DFT results

DFT-HSE06 gives a Mg atom occupying a Si lattice site in GeSi₃ (space group P4̄m2) (ordered alloy, Wyckoff 2g, site coordination 2 Si + 2 Ge, d_avg = 2.38 Å) (remark: this charge state isn't settled) a shortest Mg–Si separation, defect charge +1 of 2.48 angstrom and an off-centre displacement of the Mg atom at charge +1 of 0.10 angstrom.